Computed values

compound  system  theory  remark  result
H2S adsorbed on the bare (110) facet of W  intact molecule, surface coverage 0.88 nm^-2  vdW-DF2  at best metastable, as a reacted form is lower in r2SCAN+rVV10  shortest bond from adsorbate S to surface W 2.56 Å
H2S on the clean WC(0001) surface, W-terminated  intact molecule, surface coverage 1.14 nm^-2  r²SCAN+rVV10  at best metastable, as a reacted form is lower in r2SCAN+rVV10  shortest bond from adsorbate S to surface W 2.44 Å; largest-magnitude change in S-H bond length on adsorption (signed) 0.036 Å